Calculated properties

r2SCAN+U gives LiNiVO₄ (P4₃22) a formation energy from the elements of -2.13 eV/atom. r²SCAN gives Cu₂CdSnSe₂S₂ (C2) a formation energy from the elements of -0.49 eV/atom. r²SCAN gives CdZr₃N₄ (I4/mmm) a formation energy from the elements of -1.36 eV/atom. r²SCAN gives LaGeSb (Cmcm) a formation energy from the elements of -0.93 eV/atom.